Calculated properties

Q: What does LDA+U give for monoclinic Mg2SnGeO6 (space group No. 12) (remark: doubtful)?
A: The orientationally averaged effective hole mass (harmonic average) is 1.980 m0.

Task: estimate the HSE06 result for tetragonal MnCo5Ni2 (space group No. 139).
Answer: average volume per atom 11.8 Å^3/atom